Sc₃TiN₄ [Cmmm, no. 65], point defect O_{N} (next to 5 Sc and 1 Ti), 1 of 16 replaced
functional: r2SCAN
electronic density of states near the Fermi level (within about 0.4 eV): 0.216 states/eV per atom

Sc₂Rh₅ZnB₂ [P4/mbm, no. 127], point defect Rh_{Zn}[0], 40 atoms/cell
functional: BEEF-vdW
electronic density of states near the Fermi level (within about 0.4 eV): 0.487 states/eV per atom

Sc2HfFe9 [R-3m]
functional: r2SCAN
electronic density of states near the Fermi level (within about 0.4 eV): 0.604 states/eV per atom
spin polarisation near the Fermi level: -11.64 %
largest local spin magnetic moment μ_spin: 2.355 μB

Y₃ZnGa₂ [P3̄m1, no. 164], point defect Y_{Zn}[0], 36 atoms/cell
functional: PBEsol
electronic density of states near the Fermi level (within about 0.4 eV): 0.731 states/eV per atom

TaWS₂Se₂ [P3m1, no. 156]
functional: MS-B86bl
electronic density of states near the Fermi level (within about 0.4 eV): 0.355 states/eV per atom

Y₂FePt₃Si₄ [C222, no. 21]
functional: r2SCAN+SOC
electronic density of states near the Fermi level (within about 0.4 eV): 0.382 states/eV per atom

Ti₃GaCN [P3̄m1, no. 164], point defect V_{Ti}[0] (next to 6 N), 48 atoms/cell
functional: HSE12s
electronic density of states near the Fermi level (within about 0.4 eV): 0.281 states/eV per atom

Y₄SiSbTe₂ [P2/m, no. 10], point defect V_{Te}[0] (site 1 of 2), 32 atoms/cell
functional: HISS
electronic density of states near the Fermi level (within about 0.4 eV): 0.272 states/eV per atom

SmBi₂O₄Br [P4/mmm, no. 123], point defect V_{Bi}[0], 32 atoms/cell
functional: r2SCAN
remark: doubtful: the cell isn't fully relaxed
electronic density of states near the Fermi level (within about 0.4 eV): 0.407 states/eV per atom
spin polarisation near the Fermi level: 69.65 %
total spin moment per cell: 17.01 μB
largest local spin magnetic moment μ_spin: 4.669 μB

Sc5Ge3 [P63/mcm]
functional: PBEsol
electronic density of states near the Fermi level (within about 0.4 eV): 0.669 states/eV per atom

Cu3Ni3Sn2 [Pm]
functional: rMS-RPBEl
electronic density of states near the Fermi level (within about 0.4 eV): 0.507 states/eV per atom

Mg3La4Ag [P4/mmm], neutral Ag vacancy, 32-atom cell
functional: r2SCAN+SOC
electronic density of states near the Fermi level (within about 0.4 eV): 1.039 states/eV per atom

Ba8IrO2 [P-1], neutral O interstitial, 33-atom cell
functional: vdW-DF
remark: doubtful: the average over energy may be far from the value at the Fermi level itself, and can even change the other way
electronic density of states near the Fermi level (within about 0.4 eV): 0.561 states/eV per atom

MnNi₅ [Fmmm, no. 69], point defect Cd_{Mn} (site 1 of 2), 1 of 8 replaced
functional: r2SCAN+rVV10
remark: doubtful
electronic density of states near the Fermi level (within about 0.4 eV): 1.036 states/eV per atom
spin polarisation near the Fermi level: -64.57 %
total spin moment per cell: 17.17 μB
largest local spin magnetic moment μ_spin: 3.700 μB

Ti₂CuAl₃ [P3m1, no. 156], point defect Au_{Cu}, 1 of 4 replaced
functional: PBEsol
electronic density of states near the Fermi level (within about 0.4 eV): 0.694 states/eV per atom

GeSi₇C₇Sn [P3m1, no. 156], point defect Al_{Si} (site 4 of 7), 1 of 21 replaced
functional: PBEsol
electronic density of states near the Fermi level (within about 0.4 eV): 0.124 states/eV per atom

AgPd₅InSb [I4mm, no. 107]
functional: PBEsol
electronic density of states near the Fermi level (within about 0.4 eV): 0.441 states/eV per atom
ω_max(Γ) of the simulation cell: 180.9 cm^-1

Ta₃W₃Mo₂ [Amm2, no. 38]
functional: r2SCAN+SOC
electronic density of states near the Fermi level (within about 0.4 eV): 0.571 states/eV per atom

Ga₄NP₂As [P3m1, no. 156], point defect V_{As}[0], 32 atoms/cell
functional: vdW-DF-C09
electronic density of states near the Fermi level (within about 0.4 eV): 0.107 states/eV per atom

B2 cobalt aluminide, point defect Ir_{Al}, 1 of 16 replaced
functional: HSE12s
electronic density of states near the Fermi level (within about 0.4 eV): 0.261 states/eV per atom

SrLaY2Co [P4/mmm], neutral Sr vacancy, 30-atom cell
functional: HSE06
electronic density of states near the Fermi level (within about 0.4 eV): 0.893 states/eV per atom

C15 NbCo₂ [Fd3̄m, no. 227], point defect Lu_{Nb}, 1 of 8 replaced
functional: r2SCAN
remark: doubtful: the cells may be in different spin or electronic states, so their differences needn't come from the stated change
electronic density of states near the Fermi level (within about 0.4 eV): 1.028 states/eV per atom
total spin moment per cell: 24.59 μB

Ti₃CrN₄ [Cmmm, no. 65]
functional: r2SCAN
electronic density of states near the Fermi level (within about 0.4 eV): 0.460 states/eV per atom
spin polarisation near the Fermi level: 3.59 %
largest local spin magnetic moment μ_spin: 2.484 μB

MgZn₄ [C2/m, no. 12], point defect V_{Mg}[0], 30 atoms/cell
functional: r2SCAN
electronic density of states near the Fermi level (within about 0.4 eV): 0.306 states/eV per atom

Fe₅Ni₃Ir₃Ga [C2, no. 5]
functional: PBEsol
electronic density of states near the Fermi level (within about 0.4 eV): 1.100 states/eV per atom
spin polarisation near the Fermi level: 7.16 %
largest local spin magnetic moment μ_spin: 2.580 μB
mixing enthalpy with respect to C2/m Fe₅Ni₆Ga and C2/m Fe₅Ir₆Ga: -3.477 meV per atom

Ti₂Ir₂Co₂ZnIn [P4̄m2, no. 115], point defect Ge_{In}, 1 of 4 replaced
functional: PBEsol
electronic density of states near the Fermi level (within about 0.4 eV): 0.490 states/eV per atom
spin polarisation near the Fermi level: 39.10 %
total spin moment per cell: 5.189 μB
largest local spin magnetic moment μ_spin: 0.716 μB

BaAuIn₃ [I4mm, no. 107], point defect Ba_{In}[0] (4-fold site), 25 atoms/cell
functional: HLE17
electronic density of states near the Fermi level (within about 0.4 eV): 0.441 states/eV per atom

HfTaSeTeS₂ [Pm, no. 6]
functional: r2SCAN
electronic density of states near the Fermi level (within about 0.4 eV): 0.401 states/eV per atom

Cu₂SiSe₄ [I4̄2m, no. 121]
functional: PBEsol
electronic density of states near the Fermi level (within about 0.4 eV): 0.636 states/eV per atom

ZrRhPdAl [I-4m2], neutral Zr-on-Rh antisite, 32-atom cell
functional: PBEsol
remark: doubtful: the average over energy may be far from the value at the Fermi level itself, and can even change the other way
electronic density of states near the Fermi level (within about 0.4 eV): 0.553 states/eV per atom

Ca2Mg3Ga [R-3m], neutral Mg vacancy, 24-atom cell
functional: r2SCAN+D4
electronic density of states near the Fermi level (within about 0.4 eV): 0.587 states/eV per atom

Hf₃Zr₂Se₇Te₃ [P3m1, no. 156], point defect P_{Se} (site 6 of 7), 1 of 21 replaced
functional: rev-vdW-DF2
electronic density of states near the Fermi level (within about 0.4 eV): 0.186 states/eV per atom